Computed values

AlSiCN [P3m1]
functional: Meep, on r²SCAN with the gap of HSE06
WGP extinction ratio at 193 nm: 18.0 dB
transmittance of the wire-grid polariser at a wavelength of 193 nm: 4 %